Calculated properties

r2SCAN run on LiGeN (space group Pnma, no. 62) (remark: doubtful) finished: electron effective mass m* = 1.48 mₑ
r2SCAN+D3(BJ) run on C₆H₂₂Br₄N₂Sn (space group P1̄, no. 2), fixed C₆H₂₂Cl₄N₂Sn cell finished: average nearest-neighbor distance ⟨d_NN⟩ = 1.238 angstrom
PBEsol run on Ta₄Os₂NiPdSn₄ (space group I4̄, no. 82) finished: lowest ω_opt(Γ) (< 0 if imaginary) = 90.90 cm^-1
LDA (VWN) run on Mn₂PtNi₆ (space group C2/m, no. 12) finished: DOS within ~0.2 eV of E_F = 1.555 states/eV per atom, spin polarization P close to the Fermi level = -9.59 %, highest spin magnetic moment among all atomic sites = 3.086 μB